Simulation summary

third activated complex of the reaction in which H3PO4 splits the zirconium–oxygen bond of Zr(OH)3-OZr(OH)3 (a cluster mimicking ZrO2) in aqueous solution, 2 further explicit waters, etchant at 1 mol/L, a path on which the metal first binds the new group; at this point: Zr-O forms / B3LYP-D4/C-PCM / Zr–O distance to the leaving group 2.136 Å / magnitude of the imaginary vibrational frequency 48 cm-1 / length of the partially formed Zr-O bond 3.054 Å / bond angle between the attacking and departing groups 78 deg
the third transition state in the aqueous cleavage of the Zr-O bond of Zr(OH)3-OSi(OH)3 (a cluster model of a silicate of Zr) by H2O2 (keeping its O-O bond), 3 further explicit waters, etchant at 1 mol/L, a path on which the metal first binds the new group; at this point: 2 H transfers / B3LYP-D4/C-PCM / Zr–O distance to the leaving group 2.055 Å / magnitude of the imaginary vibrational frequency 524 cm-1